Calculated properties

compound; case; method; remark; energy change on moving Y from the middle of the film to this layer (negative if favorable) [eV per Y]
free-standing (101) slab of tetragonal (P42/nmc) HfO₂ with 6 cation layers; indexed on a 3.6 × 3.6 × 5.2 Å cell, bare, doped with 2 Y for Hf and 1 O vacancy per 45 Å² cell, dopants in the second cation layer; r2SCAN on r2SCAN+rVV10 geometries; "the same calculation in r2SCAN+rVV10 missed its lab check; the doped film is only metastable; the doped film is only metastable with the dopants in the middle"; -0.490
free-standing (100) slab of polar orthorhombic (Pca21) ZrO₂ with 6 cation layers; polar axis c, 1×2 cell, bare, doped with 2 Y for Zr and 1 O vacancy per 51 Å² cell, dopants in the outermost cation layer; one-shot HSE06 on r2SCAN+rVV10 orbitals and geometries; "the same calculation in r2SCAN+rVV10 missed its lab check; the doped film is only metastable; the doped film is only metastable with the dopants in the middle"; -0.326
a free-standing (100) film of 6 cation layers cut from polar orthorhombic (Pca21) Hf0.5Zr0.5O2; polar axis c, Hf and Zr in alternate planes, 1×2 cell, bare, doped with 2 Y for Hf and 1 O vacancy per 51 Å² cell, dopants in the second cation layer at the face with the lower vacuum level before doping; one-shot HSE06 on r2SCAN+rVV10 orbitals and geometries; "the same calculation in r2SCAN+rVV10 missed its lab check; the doped film is only metastable; the doped film is only metastable with the dopants in the middle"; -0.042